When an In atom (bonded to 6 O; 2.55 Å from the defect) at interstitial H (charge -1; as a hydroxyl; nearest metals In at 2.5 Å, In at 2.5 Å, In at 2.8 Å, Zn at 2.8 Å and In at 3.0 Å) in InGaZnO4 (amorphous, quench rate = 270 K/ps) is calculated with LAK on r²SCAN geometries (remark: such values missed their lab check, which had only other elements; a learned potential made the glass; metals trap two of the electrons, and in HSE06 such forms are almost never as stable as charge +1), the nuclear quadrupole interaction constant C_Q(¹¹⁵In) is -183 MHz. When the reaction Si3H8(g) → SiH(SiH3)2* + H* (dissociative adsorption) at the two atoms of one dimer (bare Si and bare Si) on otherwise Cl-passivated Si(001)-(2 × 1) surface (2.36 nm² cell) is calculated with transition-state theory on HSE06-D3(BJ)//r²SCAN+rVV10 (remark: r2SCAN+rVV10 missed its lab check on barriers), the log10 of the rate constant (s⁻¹) for reaction from the adsorbed state at 1000 °C is 11.9. We ran LAK on r²SCAN geometries on a Ga atom (bonded to 4 O at 1.79 to 1.94 Å) in In-Ga-Zn oxide (amorphous, 1:2:1 metal atomic ratio) (defect-free, quenched sample 4) (remark: such values missed their lab check; a learned potential made the glass; the sign means little, as η is near 1) and found that its ⁷¹Ga quadrupolar coupling constant C_Q is -19.8 MHz. We ran a collision-limit estimate on CCSD(T)//PBE0-D3(BJ) on the gas-phase reaction SnBr → Sn + Br (remark: not checked against measurements; spin-orbit coupling is treated only roughly) and found that its log10(k∞,max/s⁻¹) at 200 °C is -19.8, its log10(k∞,max/s⁻¹) at 300 °C is -14.0 and its log10(k∞,max/s⁻¹) at 400 °C is -9.8. When the gas-phase reaction BH2OH → BHOH + H is calculated with rev-vdW-DF2//PBE0-D3(BJ) (remark: not checked against measurements), the ΔH_rxn at 298 K is 426.7 kJ mol⁻¹. When SiH2/a-HfO2 with 6.7 surface OH groups per nm² (coverage 0.84 per nm², intact) is calculated with rev-vdW-DF2//r²SCAN+rVV10 (remark: not checked against measurements; one small patch, and a learned potential made the glass; at best metastable, as a reacted form is lower in r2SCAN+rVV10; a bond of the surface opens), the E_ads (negative for stable adsorption) is -0.79 eV. When mode I cleavage on (111) in ruthenium metal (Ru) (Fm-3m, no. 225) (cut between atomic planes 2.19 Å apart) is calculated with r²SCAN, the normal traction T_n at rigid opening δ = 0.15 Å is 23.2 GPa, the normal traction T_n at rigid opening δ = 0.3 Å is 34.3 GPa, the normal traction T_n at rigid opening δ = 0.45 Å is 38.3 GPa, the normal traction T_n at rigid opening δ = 0.51 Å is 38.6 GPa, the normal traction T_n at rigid opening δ = 0.6 Å is 38.1 GPa and the normal traction T_n at rigid opening δ = 0.8 Å is 34.4 GPa. When the gas-phase dissociative ionization e⁻ + IrF3(OH) → IrF3 + OH⁺ + 2 e⁻ is calculated with ωB97M-V//ωB97X-D3(BJ) (remark: not checked against measurements), the thermochemical threshold at 0 K is 16.11 eV. We ran r²SCAN-D4//ωB97X-D3(BJ) on the O-loss channel forming CF3CH2⁻ in DEA to gaseous OCH2CF3 (parent molecule: 2,2,2-trifluoroethoxyl radical) (remark: not checked against measurements) and found that its thermochemical threshold at 0 K is 2.60 eV. We ran HSE06 on r²SCAN geometries on an O atom (bonded to 2 Ga and 1 Zn at 1.83 to 1.97 Å) in In-Ga-Zn oxide (amorphous, 1:4:1 metal atomic ratio) (defect-free, quenched sample 2) (remark: such values missed their lab check; a learned potential made the glass) and found that its ¹⁷O quadrupole coupling C_Q (eQV_zz/h) is 5.66 MHz. We ran rev-vdW-DF2 on a bilayer of α-In2Se3 (fourfold side down) on α-In2Se3 (fourfold side up) sliding from AcBbA BcCaB to AcBbA CaAbC stacking (sites lettered from the bottom, anions in capitals) (remark: not checked against measurements; a layer's own planes slip at some shifts, so it may keep its form only by symmetry) and found that its in-plane lattice parameter a constrained to the monolayer value is 4.057 angstrom, its change in the potential step ΔV = V(vacuum above) − V(vacuum below) is 21.1 mV and its 2D ferroelectric polarization (half the magnitude of the out-of-plane dipole change per area on switching) is 0.093 pC/m. We ran B2GP-PLYP-D3(BJ)//ωB97X-D3(BJ) on gaseous Mo(acac) (name: (acetylacetonato)molybdenum) (remark: the quartet is spin-contaminated, so the true gap may differ much; a ground state's spin is unsure) and found that its electronic energy of the S = 3/2 state relative to the S = 5/2 state is 0.10 eV. When the reaction CH3O3S* + H2 → MeSO3H + H* at a full inhibitor layer of methanesulfonic acid (bound by MeSO3H + NH2* → CH3SO3* + NH3; 3.4 per nm²) on amorphous Si3N4, surface groups: 4.3 NH2/nm² + 4.3 NH/nm² (1.16 nm² cell, gas at 10 Pa) is calculated with transition-state theory on optB88-vdW//r²SCAN+rVV10 (remark: r2SCAN+rVV10 missed its lab check on layers' densities and losses; its edge-sharing tetrahedra may be unusually reactive; one patch of a glass that a learned potential made; the loss may only thin the layer; the slab has a lower form), the log10 of the net turnover frequency in s⁻¹ at 150 °C, neglecting competing reactions is -24.2, the log10 of the net turnover frequency in s⁻¹ at 250 °C, neglecting competing reactions is -19.2, the log10 of the net turnover frequency in s⁻¹ at 350 °C, neglecting competing reactions is -15.8 and the log10 of the net turnover frequency in s⁻¹ at 450 °C, neglecting competing reactions is -13.3. We ran rev-vdW-DF2 on C2H4 on the Si/Ti-terminated (0001) surface of Ti5Si3 (remark: this method missed its lab check; the program warned about an electronic state) and found that its adsorption energy (negative values indicate binding) is -1.95 eV and its E_f (vs. CH4(g), H2(g)) is 0.41 eV. When gaseous VMe (name: methylvanadium) is calculated with r²SCAN-D4//ωB97X-D3(BJ) (remark: not checked against measurements; a structure keeps a stray imaginary mode), the adiabatic ionization energy is 6.96 eV. When the reaction N-AlMe(OiPr)* + H → N-AlMe* + iPrOH (ligand's removal by a hydrogen atom; following N-H* + AlMe2(OiPr) → N-AlMe(OiPr)* + CH4; the grafted Al is bonded to one N and one NH2 of the surface) on AlN(10-10) passivated with NH2 on Al and H on N, one on each top-layer atom (0.93 nm² cell) is calculated with r²SCAN+rVV10, the ZPE(TS) − ZPE(adsorbed state) is 0.02 eV, the zero-point correction to E_TS, with the separated reactants as the zero of energy is 0.11 eV, the change in zero-point energy on adsorption, before reaction is 0.09 eV and the zero-point correction to ΔE_rxn, from the separated reactants to the separated products is 0.27 eV. When a pair made of a Mg atom occupying a Si lattice site and a N atom occupying an O lattice site in alpha-quartz silicon dioxide (charge 0, spin 1/2, about C1 symmetry, nucleus: O with 2 Si at 1.62 to 1.64 Å, 2.71 Å from the atom with the most spin) is calculated with r²SCAN on HSE06 geometries, the ¹⁷O NQCC is -5.63 MHz and the spin-up minus spin-down electron count in the atom's Voronoi cell is 0.006 electrons. When wurtzite AlN with Mg on 16.7% of the cation sites and Hf on 16.7% of the cation sites (stress-free, one quasi-random Al32Mg8Hf8N48 cell, lowest unconstrained path found for polarization reversal in 48 formula units) is calculated with HSE06 on r²SCAN+rVV10 geometries (remark: not checked against measurements), the transition-state energy for polarization switching, relative to the initial polar state is 58.9 meV per formula unit. We ran HSE06 on r²SCAN geometries on a Zn atom (bonded to 4 O at 1.91 to 2.09 Å) in In-Ga-Zn oxide (amorphous, 2:2:1 metal atomic ratio) (defect-free, quenched sample 3) (remark: such values missed their lab check; a learned potential made the glass) and found that its QCC C_Q for Zn-67 is 29.0 MHz. We ran LAK on r²SCAN geometries on an O atom (bonded to 3 Ga at 1.82 to 1.96 Å) in Ga2O3 with an amorphous structure (defect-free, quenched sample 3) (remark: such values missed their lab check; a learned potential made the glass) and found that its ¹⁷O quadrupole coupling C_Q (eQV_zz/h) is 4.66 MHz. When SrPb3 (Pm-3m, no. 221) (r2SCAN structure) is calculated with r²SCAN + SOC + Boltzmann transport with a constant mean free path (remark: not checked against measurements; the lattice has imaginary phonons at 295 K in one or more functionals), the transverse orbital magnetoresistance ratio averaged over three axes for field times mean free path of 100 T nm is 3.7 %, the transverse orbital magnetoresistance ratio averaged over three axes for field times mean free path of 1000 T nm is 76 %, the longitudinal orbital magnetoresistance Δρ/ρ at Bℓ = 100 T nm, averaged over three axes is 0.80 % and the longitudinal orbital magnetoresistance Δρ/ρ at Bℓ = 1000 T nm, averaged over three axes is 9.5 %. We ran RPBE ΔSCF on r²SCAN+rVV10 geometries on a B atom (bonded to 3 Cl, and to O of the surface) of intact adsorbed BCl3 on TiN(111) covered by 2/3 ML O + 1/3 ML OH, both on the N sites that continue the bulk lattice (coverage 1.08 per nm²) (remark: not checked against measurements; an idealized termination) and found that its B 1s binding energy shift relative to B bonded to 3 Cl in gas-phase BCl3, with the work function of the adsorbate-free surface added is -3.48 eV. We ran r²SCAN on Ni-doped Σ5 (210)[001] symmetric tilt grain boundary in fcc Rh (substituting for Rh, 3.1 solute atoms per nm²) and found that its minimum Ni-Rh internuclear distance is 2.32 angstrom, its QTAIM (Bader) atomic charge of the Ni solute is 0.18 e and its normal expansion relative to the clean grain boundary is -0.13 angstrom. When an O atom (bonded to 3 In and 1 Zn; 2.70 Å from the defect) at interstitial H (charge -1; as H on metal; nearest metals Zn at 1.7 Å, Zn at 1.8 Å, Zn at 1.9 Å, In at 3.3 Å and In at 3.3 Å) in In-Ga-Zn oxide (amorphous, 5:1:3 metal atomic ratio) is calculated with LAK on r²SCAN geometries (remark: such values missed their lab check; a learned potential made the glass; usually not the lowest form at this charge), the ¹⁷O quadrupole coupling C_Q (eQV_zz/h) is 2.15 MHz. We ran rev-vdW-DF2 on acac_ad + CH3CH2OH_ad → Hacac_ad + CH3CH2O_ad on the (0001) surface of Co (Hacac: acetylacetone (enol), acac: acetylacetonate) and found that its transition-state O–H bond length for the bond being broken is 1.16 angstrom, its d_TS(O-H), forming bond is 1.26 angstrom, its magnitude of the imaginary frequency at the transition state in the rigid-slab approximation is 387 cm⁻¹, its net Bader charge of the adsorbate at the transition state is -1.25 e and its zero-point energy contribution to the forward activation barrier is -0.12 eV. We ran LDA on polar orthorhombic (Pca21) Hf0.5Zr0.5O2 with La on 6.25% of the cation sites and compensating vacancies on 1.56% of the O sites (clamped to the polar phase's (111) plane at 0% biaxial strain, in its own lowest orientation, one quasi-random Hf15Zr15La2O63 cell) (remark: not checked against measurements) and found that its energy relative to the polar orthorhombic Pca2_1 film is 0.0 meV per formula unit. We ran ωB97M-V//ωB97X-D3(BJ) on the gas-phase dissociation RhCp(thf)⁻ (in loosely held pieces) → Rh(thf)⁻ (as loosely held pieces) + Cp (thf: tetrahydrofuran) (remark: not checked against measurements; a ground state's spin is unsure) and found that its dissociation energy at 0 K is 2.80 eV. We ran HSE06 on a native O interstitial in bixbyite indium(III) oxide (Ia-3, no. 206) (in its lowest form at each charge) (remark: not checked against measurements) and found that its change in defect formation energy at -1.5% volumetric strain under hydrostatic deformation, charge state +2, Fermi level at the VBM is 186 meV, its change in defect formation energy at +1.5% volumetric strain under hydrostatic deformation, charge state +2, Fermi level at the VBM is -182 meV, its strain-induced change in formation energy of the defect in charge state +2 with the Fermi level at the valence band maximum, most favourable orientation, (001) biaxial strain of -2% is 165 meV, its strain-induced change in formation energy of the defect in charge state +2 with the Fermi level at the valence band maximum, most favourable orientation, (001) biaxial strain of +2% is -346 meV, its change in defect formation energy at -1% strain under uniaxial stress along [110] for charge state +2, most favorable orientation, Fermi level at the VBM is 4 meV and its change in defect formation energy at +1% strain under uniaxial stress along [110] for charge state +2, most favorable orientation, Fermi level at the VBM is -74 meV. When the gas-phase dissociative electron attachment e⁻ + InCl2(OtBu) → InCl2 + OtBu⁻ is calculated with B2GP-PLYP-D3(BJ)//ωB97X-D3(BJ) (remark: not checked against measurements), the thermochemical threshold at 0 K is 1.28 eV. When the formation of the GaF(NH2)⁺/F⁻ ion pair in electron collisions with free GaF2(NH2) molecules is calculated with CCSD(T)//ωB97X-D3(BJ) (remark: not checked against measurements), the thermochemical threshold at 0 K is 10.04 eV. When t-phase (P42/nmc) Hf0.5Zr0.5O2 with Y and Ga dopants on 6.25% and 6.25% of the cation sites and compensating vacancies on 3.12% of the O sublattice (stress-free, one quasi-random Hf14Zr14Y2Ga2O62 cell) is calculated with HSE06 (remark: not checked against measurements; the tetragonal cell is distorted, and is tetragonal only on average; the cell is held, and may deform if free), the tr(ε_∞)/3 is 4.45. We ran r²SCAN on r²SCAN+rVV10 geometries on 2H-WS2 (P63/mmc) with N on 1.56% of the S sites (5.7×10²⁰ cm⁻³) (bulk layered crystal, periodic array of neutral dopants, at the undoped r2SCAN+rVV10 lattice, no spin-orbit coupling) (remark: the same calculation in HSE06 missed its lab check) and found that its Drude optical mass parallel to c for the rigid valence bands of the undoped host with the same number of holes is 0.928 m_0 and its Drude optical mass transverse to c for the rigid valence bands of the undoped host with the same number of holes is 0.704 m_0.